Computed values

formula, symmetry, case, method, remark, result
4H-SiC, P63mc, "Fe on Si's site, 4H polytype, charge -2, spin 2, on the hexagonal site of Si, about Cs symmetry, nucleus: Si with 4 C at 1.82 to 1.91 Å, 3.07 Å from the atom with the most spin, mean of 3 alike", HSE06, sensitive to the k-mesh, net spin on the atom (in its Voronoi cell) 0.021 electrons; net s spin on the atom (in its PAW sphere) 0.003 electrons; net p spin on the atom (in its PAW sphere) 0.004 electrons; net d spin on the atom (in its PAW sphere) 0.005 electrons
silicon, -, "substitutional Cr, charge 0, spin 1, about Td symmetry, nucleus: Cr with 4 Si at 2.44 to 2.45 Å, part of the defect and with the most spin", DD-PBE0 on HSE06 geometries, may be spin-contaminated, net spin on the atom (in its Voronoi cell) 3.001 electrons
α-quartz silica, -, "O-C pair (O_i–C_Si), charge -1, spin 1/2, about C1 symmetry, nucleus: Si with 4 O at 1.58 to 1.63 Å, 3.59 Å from the atom with the most spin", DD-PBE0 on HSE06 geometries, this charge is never the stable one, net spin on the atom (in its Voronoi cell) 0.001 electrons
monoclinic HfO2, P21/c, "Ru on Hf's site, charge 0, spin 1, about C1 symmetry, nucleus: Hf with 7 O at 2.04 to 2.22 Å, 3.16 Å from the atom with the most spin", PBEsol on HSE06 geometries, -, net spin on the atom (in its Voronoi cell) 0.003 electrons